In$_{2}$MgSe$_{2}$S$_{2}$ (R$\bar{3}$m) was studied in r²SCAN+rVV10, where its out-of-plane distance between a layer's outermost nuclei equals 9.81 Å, its single-layer strain on separation from the parent crystal equals 0.0 %, its layer-to-layer distance in the crystal equals 12.98 Å and its closest atomic contact between neighboring layers equals 3.92 Å.